DFT results

- CH3OH(ads) → CH2OH(ads) + H(ads) on Mo(321) at a CO precoverage of 9.0 nm⁻², 1.11 nm² of surface per periodic cell: harmonic transition-state theory on RPBE//rev-vdW-DF2 (remark: the layer rearranges into a higher form than its reference, and a lower one may exist; the layer has a lower arrangement that the search missed; the search may have missed a lower arrangement of the layer) log10 of the reverse rate constant in s⁻¹ at 300 °C, per site at unit coverages 2.7
- HfO2 in Pca21, Ti on Hf's site next to a vacancy of O, charge -1, spin 1/2, on the O site with 4 Hf at a mean 2.18 Å, about C1 symmetry, nucleus: O with 2 Hf at 2.00 to 2.07 Å and 1 Ti at 2.13 Å, 2.13 Å from the atom with the most spin: DD-PBE0 on HSE06 geometries (remark: the electron may be partly the host's own) ¹⁷O Fermi contact term 0.38 MHz, A_dip(¹⁷O) (A∥ = A_iso + 2A_dip) -2.50 MHz, CQ(¹⁷O) 1.78 MHz, ∫(ρ↑ − ρ↓) dV over the atom's Voronoi cell 0.024 electrons
- tetragonal (P42/nmc) Hf0.5Zr0.5O2 with Sc on 9.38% of the cation sites and V on 9.38% of the cation sites, stress-free, one quasi-random Hf13Zr13Sc3V3O64 cell: r2SCAN+rVV10 (remark: the tetragonal cell is distorted, and is tetragonal only on average) mass per unit volume 7.537 g/cc, effective polar-mode frequency 234 1/cm
- clean C54 TiSi2(001) surface, surface Ti atom (bonded to 8 Si, and to Cl of the adsorbate; 0.1 Å above the adsorbate-free surface's top heavy atom; one of 4 alike) beside reacted GeCl4 (split into Ge (on Si) and 4 × Cl (on Ti)), adsorbate coverage of 0.64 per nm²: r2SCAN ΔSCF on r2SCAN+rVV10 geometries (remark: its lab check passed, but had no case like this; the thin slab distorts; the surface is metastable, as it has a lower form; other products may be lower) Ti 2p3/2 relative binding energy (substrate line set to zero) 0.89 eV, ΔBE_initial(Ti 2p3/2) vs. substrate peak 1.11 eV, relaxation contribution to the Ti 2p3/2 chemical shift with respect to the substrate peak -0.22 eV
- the reaction cyclo[CCHCHCHCHCH]* → CHCHCHCHCCH* on Cu(111): rev-vdW-DF2 breaking C–C bond length in the transition state 2.22 Å, modulus of the imaginary harmonic frequency of the transition structure on a rigid slab 361 1/cm, net charge on the adsorbate at the saddle point (Bader partitioning) -0.80 e, zero-point vibrational energy correction to the forward reaction barrier -0.17 eV
- gas-phase ligand exchange Rh(EtCp)(CO)2 + AlH3 → RhH(CO)2 + AlH2(EtCp): ωB97X-D3(BJ) distance between the newly bonded Rh and H atoms in the first product 1.52 Å, MBO(Rh–H) for the new bond in the first product 0.92, Hirshfeld partial charge on the Rh atom of the first product 0.08 e, d(Al–C) of the new bond in the second product 2.22 Å, second-product Mayer bond order for the newly created Al–C bond 1.87, Hirshfeld charge of the aluminum atom in the second product 0.39 e
- sinoite (disilicon dinitride oxide), Si-site Mn (Mn_Si), charge -2, spin 5/2, about C1 symmetry, nucleus: Mn with 1 O at 1.92 Å and 3 N at 1.99 to 2.02 Å, part of the defect and with the most spin: DD-PBE0 on HSE06 geometries (remark: transition-metal guests' couplings missed their lab check; the orbital term is left out, and may be large) isotropic part of the manganese-55 hyperfine interaction -126 MHz, ⁵⁵Mn dipolar HFC constant (A∥ − A_iso)/2 1.26 MHz
- α-cristobalite SiO2(101) with 4.9 single silanols per nm², band of the O-H stretch of OH bonded to Si (one mode per cell) at the reacting site before the step Zr-O-H* + HfCl4 → Zr-O-HfCl3* + HCl (earlier: ZrCl4 binds at O-H and loses Cl as HCl, then H2O replaces the grafted group's Cl with OH, releasing HCl (three times)), 1.6 nm² cell: DFT (PBEsol) mean bond length ⟨r⟩ of the stretching bonds 0.975 Å
- Si3Ge (space group P-4m2) in which Tl replaces 6.25% of the Ge atoms (7.5×10²⁰ cm⁻³), long-range-ordered alloy, regularly spaced neutral dopants, constrained to the pristine r2SCAN cell, no SO coupling: TASK on r2SCAN geometries (remark: not checked against measurements) doping-induced valence band edge shift (aligned at the host cores) 0.205 eV, remaining spectral weight at the top of the valence band 88 %, Tl contribution to the valence band maximum 6.8 %, dopant-induced CB edge shift (host-core reference) 0.033 eV, spectral weight retained by the conduction band edge 98 %, Tl contribution to the conduction band minimum 3.6 %
- CF2 adsorption complex on hydroxylated α-Al2O3(0001) (5.1 terminal OH/nm², 5.1 bridging OH/nm²), molecular adsorption, coverage 0.73 nm⁻²: r2SCAN+rVV10 (remark: at best metastable, as a reacted form is lower in r2SCAN+rVV10; a bond of the surface opens) substrate deformation energy E_def,sub 3.08 eV, adsorbate contribution to the deformation energy 0.43 eV, interaction term of the adsorption energy, with adsorbate and surface in their deformed geometries -4.71 eV, nonlocal dispersion component of E_ads -0.26 eV, zero-point energy change upon adsorption (ΔZPE) 0.11 eV, top harmonic vibrational wavenumber of the adsorbate 1192 1/cm
- bare θ-TaN(0001), ending in Ta, Cl atom (bonded to 3 Ta of the surface) of reacted SiMe3Cl (split into C2H6Si (on Ta), CH3 (on Ta) and Cl (on Ta)), adsorbate coverage of 1.12 per nm²: PBEsol ΔSCF on r2SCAN+rVV10 geometries (remark: not checked against measurements; the surface is metastable, as it has a lower form; other products may be lower) core-level Cl 2p3/2 binding-energy shift (relative to Cl bonded to Si in gaseous SiMe3Cl, after adding the adsorbate-free surface's work function) -0.34 eV
- reaction Hf(cyclo[CCHCHCHCH])Cl3* → HfCl3* + cyclo[CCHCHCHCH]* on Si-terminated HfSi(210) (axes b < c < a): harmonic transition-state theory on optB88-vdW//rev-vdW-DF2 (remark: the same calculation in rev-vdW-DF2 missed its lab check on barriers; an adsorbate's ring lies on the surface, and has nearly left its metal; the saddle has no imaginary mode on a rigid slab) log10 of the forward rate constant in s⁻¹ at 200 °C 9.7, log10 of the forward rate constant in s⁻¹ at 300 °C 10.3, log10 of the forward rate constant in s⁻¹ at 400 °C 10.6